DFT results

When a freestanding ZrO2 membrane with (-111) faces and 5 cation layers, derived from the monoclinic P21/c polymorph (with 1 × (O added as a peroxide) on each face per 44 Å² cell) is calculated with one-shot HSE06 on r²SCAN+rVV10 orbitals and geometries (remark: this method missed its lab check; the k-mesh can miss a band edge), the E_vac − E_VBM(bulk) averaged over both surfaces is 8.10 eV.

When a free-standing (011) film of 7 cation layers cut from monoclinic (P21/c) HfO2 (bare) is calculated with r²SCAN+rVV10 (remark: the same calculation in HSE06 missed its lab check; the k-mesh can miss a band edge), the bulk-referenced IP of the surface with the higher vacuum energy is 6.86 eV and the ionisation energy I from bulk Ev at the face with lower E_vac is 6.37 eV.